First-principles data

Crystal; Symmetry; Case; Functional; Remark; Result; observed
dinickel silicide(111) surface; Pnma; outer planes as cut: Ni/Ni/Ni/Ni at depths of 0.0/0.1/0.3/0.4 Å, axes: 5.0 × 3.7 × 7.0 Å; optB88-vdW//rev-vdW-DF2; not checked against measurements; work function 4.91 eV; Ni2Si (Pnma): work function 4.94 eV
Cl-covered Si(110); -; reaction SiH3(g) + Cl* → SiH3Cl(g) (abstraction by a radical) at a surface Si atom, 1.25 nm² cell; HSE06-D3(BJ)//r2SCAN+rVV10 with a ωB97M-V cluster correction; "r2SCAN+rVV10 missed its lab check on barriers; a barrierless path may exist; includes the strain of a crowded layer"; "activation barrier from the adsorbed state 0.19 eV; TS energy vs. separated reactants 0.03 eV; ΔE‡_rev (adsorbed products) 1.41 eV; energetic span δE, max(Ej − Ei) with state j after state i, desorption included 0.33 eV"; -
surface reaction SiH₃Cl_ad → SiH₃_ad + Cl_ad on Si-precovered, Si-terminated C54-TiSi₂(111) (8.8 Si_ad nm⁻²); -; surface cell area 1.36 nm²; harmonic transition-state theory on RPBE//rev-vdW-DF2; -; "log10 of the backward rate constant in site⁻¹ s⁻¹ at 300 °C and unit coverages 0.5; log₁₀ of the surface reaction probability per collision from the gas phase at 300 °C -12.4"; -
clean (111) surface of rhodium; -; S atom (bonded to 3 Rh of the surface) of adsorbed atomic S, surface coverage 1.01 nm⁻²; RPBE ΔSCF on r2SCAN+rVV10 geometries; not checked against measurements; S 2p3/2 binding energy shift relative to S bonded to 2 H in gas-phase H₂S, with the work function of the adsorbate-free surface added -3.56 eV; -
free-standing (1̄01) slab of monoclinic (P21/c) ZrO₂ with 12 cation layers; -; nothing adsorbed on either face; one-shot HSE06 on r2SCAN+rVV10 orbitals and geometries; "not checked against measurements; the k-mesh can miss a band edge"; electron affinity from the bulk CBM, averaged over both surfaces 1.96 eV; -
bare NiAl(110); -; "reaction RuCp2 → C10H9Ru* + H* (by C-H scission; RuCp2 = bis(cyclopentadienyl)ruthenium), 0.92 nm² cell, gas at 10 Pa"; transition-state theory on rev-vdW-DF2//r2SCAN+rVV10; this method missed its lab check on sticking probabilities; "Ea(from adsorbed state, 250 °C) in the Arrhenius rate law 0.74 eV; base-10 logarithm of the unimolecular rate constant from the adsorbed state in s⁻¹ at 250 °C 5.5; decadic logarithm of the reverse reaction rate constant, k in s⁻¹, at 250 °C 6.7; log10 of the reaction probability at 250 °C -5.9"; -
wurtzite Al0.83Sc0.17N with Ga on 50% of the cation sites; -; stress-free, one quasi-random Ga24Al16Sc8N48 cell, single domain; HSE06; not checked against measurements; "stiffness coefficient C11 334 GPa; stiffness coefficient C12 140 GPa; stiffness coefficient C13 117 GPa; stiffness coefficient C33 310 GPa; stiffness coefficient C44 95 GPa"; -
amorphous SiO₂ bearing 4.1 OH groups per square nanometer; -; "C atom (in C4H12NSi; bonded to N and 3 C) of the adsorbed product of the step O-H* + SiH2(NHtBu)2 → O-SiH2(NHtBu)* + tBuNH2, surface coverage 0.69 nm⁻²"; r2SCAN on r2SCAN+rVV10 geometries; "one small patch, and a learned potential made the glass; the surface is metastable, as it has a lower form; the product may have lower forms"; "Bader charge on C in the ground state 0.35 e; Bader charge on C in the core-hole state, including the charge of the hole -0.73 e; Bader electrons gained by the adsorbate upon core-hole creation (overestimates the charge transfer) 0.08"; -